Within r2SCAN, a self-supporting film (orientation (001), thickness 3.21 nm) of tetragonal Al3Ti (I4/mmm) (tI8 D0₂₂ lattice, 15 layers thick, both surfaces Al-terminated) is found to have a relaxed interlayer spacing d_1,2 (layers numbered from the top) of 2.044 Å, a relaxed interlayer spacing d_2,3 (layers numbered from the top) of 2.109 Å and a relaxed interlayer spacing d_3,4 (layers numbered from the top) of 2.144 Å.